{"formula": "AlAsO4", "sg": "P1", "xc": "SCAN", "remark": "doubtful: it includes the strain energy of another functional's geometry", "total-energy difference E − E(ordered C2221) [meV/atom]": 169.4}